At the r²SCAN level, Ni migration by the vacancy mechanism in Ti2AlC (space group P63/mmc) (on Al's site, paired with a vacancy of Al) shows a magnetic moment of Ni at the transition state of 0 Bohr magnetons, a relaxation volume ΔV_rel at the transition state of -1.5 Å3, a shortest Ni–Al separation in the transition-state geometry of 2.48 angstrom and a shortest Ni–Ti separation in the transition-state geometry of 2.72 angstrom.
At the r²SCAN level, a Ni substitutional (NiAl) in Al (space group Fm-3m) shows a Ni site moment, m(Ni) of 0 Bohr magnetons, a relaxation volume ΔV_rel of -9.7 Å3 and a shortest Ni-Al interatomic distance of 2.75 angstrom.